First-principles data

wurtzite Zn₀.₆₇Mg₀.₃₃O:Li (4.17% of cation sites) with compensating O vacancies (2.08% of O sites), stress-free, one quasi-random Zn30Mg16Li2O47 cell, single domain by r2SCAN+rVV10 → clamped-ion e33 -0.42 C/m2, e33 − e33^(0), with e33^(0) the clamped-ion term 1.91 C/m2, clamped-ion C33 279 GPa